First-principles data

Task: estimate the AM05 result for orthorhombic sodium potassium thallium bromide (NaK2TlBr4) in Cmmm, No. 65 (remark: doubtful: it includes the strain energy of another functional's geometry).
Answer: E_f -1.48 eV per atom

Task: estimate the PET-OMat-S (machine-learned potential) result for TaWCoRu5 in Immm.
Answer: E_f -0.09 eV per atom